| Formula | Space group | Case | Functional | PBE decomposition energy E_d (compound minus competing-phase mixture) [meV per atom] |
|---|---|---|---|---|
| Cu3AsS4 | I-42m | compare: mixture | PBE against the same mixture | 27 |
| orthorhombic RbCN | Imm2, orthorhombic | compare: mixture | PBE against the same mixture | 89 |
| trigonal Pb₂FeC₆N₆ | P3̄, trigonal | compare: mixture | PBE against the same mixture | 222 |
| monoclinic CaNaSbO₄ | P2/m, monoclinic | compare: mixture | PBE against the same mixture | 1 |
| hexagonal hafnium cobalt boride HfCo₃B₂ | P6/mmm, hexagonal | compare: mixture | PBE against the same mixture | -74 |
| trigonal rubidium palladium carbide Rb₂PdC₂ | P3̄m1, trigonal | compare: mixture | PBE against the same mixture | 43 |
| tetragonal Hf₂Pd₃ intermetallic | P4/mmm, tetragonal | compare: mixture | PBE against the same mixture | 97 |
| KNi4Sb2 | R-3m | compare: mixture | PBE against the same mixture | -22 |